First-principles data

Within r²SCAN+rVV10, the etch step *Ir + *F → IrF(g) (the Ir is an adatom, and takes F from the terrace) on Ir(111) with 1.0×10¹⁴ F/cm² on its terrace (1.02 nm² surface cell) (remark: the saddle may be that of another motion) is found to have a Bader charge on the reacting F atom in the transition state of -0.63 e.

The ligand transfer F* + Si(CH3)4 → CH3* + SiF(CH3)3, which hands CH3 to a top Hf atom (originally bonded to 6 F) on amorphous HfF4 (1.39 nm² cell) was studied in r²SCAN+rVV10 (remark: one site of one small amorphous model), where its Bader charge on the reacting F atom in the transition state equals -0.79 e, its Bader charge on the reacting Hf atom in the transition state equals 2.81 e, its Bader charge on the reacting Si atom in the transition state equals 2.88 e and its Bader charge on the reacting C atom in the transition state equals -0.60 e.

Within r²SCAN+rVV10, the etch step *W + *F → WF(g) (the W is an adatom, and takes F from the terrace) on W(110) with 0.9 F per nm² on its terrace (1.13 nm² cell) (remark: the saddle may be that of another motion) is found to have a Bader charge on the reacting F atom in the transition state of -0.72 e.

The ligand transfer F* + HCl → Cl* + HF, which hands Cl to the added Zr atom (originally bonded to 6 F) on β-ZrF4(100) plus one ZrF4 formula unit (1.54 nm² surface cell) was studied in r²SCAN+rVV10 (remark: the saddle may be that of another motion), where its Bader charge on the reacting F atom in the transition state equals -0.70 e, its Bader charge on the reacting H atom in the transition state equals 0.52 e and its Bader charge on the reacting Cl atom in the transition state equals -0.47 e.

Within r²SCAN+rVV10, the ligand transfer F* + HCl → Cl* + HF, which hands Cl to a top Sc atom (originally bonded to 5 F) on fivefold-coordinated site on ScF3(100) (1.62 nm² surface cell) (remark: the saddle covers only a later part of the step; the saddle may be that of another motion) is found to have a Bader charge on the reacting F atom in the transition state of -0.73 e, a Bader charge on the reacting H atom in the transition state of 0.75 e and a Bader charge on the reacting Cl atom in the transition state of -0.69 e.

Within r²SCAN+rVV10, the reaction F* + HfCl4 → Cl* + HfFCl3 on TiN(111) fully covered by F atoms sitting where the next N layer would be (0.93 nm² supercell) is found to have a Bader charge on the reacting F atom in the transition state of -0.77 e, a Bader charge on the reacting Hf atom in the transition state of 2.49 e and a Bader charge on the reacting Cl atom in the transition state of -0.65 e.

The etch step *MoOF2 + *F → MoOF3(g) (the Mo is an adatom, and takes F from the terrace) on Mo(110) with 3.6×10¹⁴ F/cm² on its terrace (1.12 nm² surface cell) was studied in r²SCAN+rVV10, where its Bader charge on the reacting F atom in the transition state equals -0.73 e.

Within r²SCAN+rVV10, the ligand transfer F* + AlCl(CH3)2 → Cl* + AlF(CH3)2, which hands Cl to a top Ca atom (originally bonded to 7 F) on CaF2(111) (1.52 nm² surface cell) is found to have a Bader charge on the reacting F atom in the transition state of -0.90 e, a Bader charge on the reacting Al atom in the transition state of 2.44 e and a Bader charge on the reacting Cl atom in the transition state of -0.85 e.

The etch step *ReO3 + *F → ReO3F(g) (the Re is an adatom, and takes F from the terrace) on Re(0001) with 3.8×10¹⁴ F/cm² on its terrace (1.05 nm² surface cell) was studied in r²SCAN+rVV10 (remark: the saddle covers only part of the step), where its Bader charge on the reacting F atom in the transition state equals -0.68 e.

The ligand transfer F* + AlCl(CH3)2 → CH3* + AlFCl(CH3), which hands CH3 to a top Zn atom (originally bonded to 5 F) on ZnF2(110) (1.65 nm² surface cell) was studied in r²SCAN+rVV10, where its Bader charge on the reacting F atom in the transition state equals -0.85 e, its Bader charge on the reacting Al atom in the transition state equals 2.51 e and its Bader charge on the reacting C atom in the transition state equals -0.50 e.

The reaction F* + H* → HF (ligand's removal by adsorbed hydrogen; following HF → F* + H*) on unpassivated Ru(0001) surface (1.01 nm² surface cell) was studied in r²SCAN+rVV10, where its Bader charge on the reacting F atom in the transition state equals -0.65 e and its Bader charge on the reacting H atom in the transition state equals 0.19 e.